DFT results

We ran PBEsol on rhombohedral Ru4GeSi3 (space group R3) and found that its atomic volume is 13.2 Å³ per atom.
When orthorhombic MgAg2SiTe4 (space group Fmm2) is calculated with PBEsol+D3(BJ) (remark: doubtful: it includes the strain energy of another functional's geometry), the energy relative to the I-4 ordering is 6.947 meV/atom.
When tetragonal tin zirconium titanium oxide Sn2ZrTiO6 (space group P4mm) is calculated with GW (G0W0@PBEsol), the calculated minimum direct energy gap is 3.255 eV.
When tetragonal lanthanum niobium oxide LaNbO4 (space group P-4m2) is calculated with SevenNet-l3i5 (machine-learned potential), the ΔE_f is -2.76 eV atom⁻¹.
We ran rev-vdW-DF2 on trigonal Ga2NP (space group P-3m1) and found that its density is 5.733 g/cc, its mean nearest-neighbour distance is 2.304 angstrom, its lattice parameter a is 3.124 angstrom, its cell parameter along the c axis is 6.319 angstrom and its ⟨d_NN⟩ (Ga site, 3-fold coordination) is 2.199 angstrom.
When orthorhombic tantalum vanadium nitride TaVN2 (space group Imm2) is calculated with MACE-MPA-0 (machine-learned potential), the lowest ω_opt(Γ) (< 0 if imaginary) is 174.7 cm^-1.
We ran SCAN on trigonal copper zirconium phosphide Cu2ZrP2 (space group P-3m1) (biaxially strained by +1.6% in the (0001) plane) and found that its electronic DOS in a window of about ±0.2 eV centered on the Fermi energy is 0.111 states/eV per atom.
When orthorhombic Ti-Ta-Ru-Al compound Ti2Ta2Ru5Al (space group Amm2) (+2% [001] uniaxial strain) is calculated with MACE-MPA-0 (machine-learned potential), the atomic volume is 15.0 Å³ per atom.
We ran PET-OMAD-S (machine-learned potential) on PbGeTi2O6 (space group P4/mmm) and found that its atomic volume is 11.7 Å³ per atom.
When MnAg3 (space group Pmm2) is calculated with PBEsol, the electronic DOS in a window of about ±0.2 eV centered on the Fermi energy is 0.488 states/eV per atom, the spin polarization near the Fermi level is -40.45 % and the largest single-site spin moment (m_max) is 3.693 μ_B.
When Mn3O4 (space group F-43m) is calculated with PBE, the net magnetic moment μ is 1.14 μB/atom. Experiment gives Mn3O4 (spinel) a saturation moment per atom of 0.264 μB.
When rhombohedral CaMgF2I2 (space group R-3m) is calculated with HSE06@PBE, the calculated band gap is 4.27 eV.
When tetragonal gallium aluminum phosphide GaAl2P3 (space group I-4m2) (biaxially strained by -2% in the (100) plane) is calculated with rSCAN, the reciprocal of the direction-averaged inverse hole effective mass is 0.336 mₑ, the energy difference ΔE with respect to the unstrained lattice is 10.20 meV/atom and the average in-plane stress (tensile positive) is -3.971 GPa.
We ran r2SCAN on rhombohedral NaAuC2N2 (space group R-3) (at 5 GPa) (remark: doubtful) and found that its reciprocal of the direction-averaged inverse hole effective mass is 0.193 mₑ.
When ice VIII (H2O) (space group I41/amd) is calculated with PBE+D3(BJ), the lowest ω_opt(Γ) (< 0 if imaginary) is 191.1 cm^-1 and the ε_∞ (isotropic average) is 2.446. When H2O (ice I, P63/mmc) is measured, the electronic permittivity is 1.72 (243 K, square of optical refractive index).
We ran SevenNet-0 (machine-learned potential) on rhombohedral GeSi4C4Sn (space group R3m) (biaxially strained by +0.8% in the (0001) plane) and found that its atomic volume is 13.5 Å³ per atom.